Calculated properties

Compound	System	Method	Remark	E_t − E_v (+2/+1), 4H-SiC [eV]	E_t − E_v (+1/0), 4H-SiC [eV]
O_C defect near the polar-face SiO₂/4H-SiC interface	0.5 Å into the 4H-SiC from interface 1, the Si face, (0001), of 4H-SiC against SiO2, at a site bonded to 4 Si	TASK	one site in one model; its depth differs with its charge; the same calculation in HSE06 missed its lab check	1.26	1.85